The (110) surface of Ti4TaFe5 [P4/mmm] (4.2 Å film) was studied in SevenNet-0 (machine-learned potential), where its surface formation energy equals 2.09 J m⁻².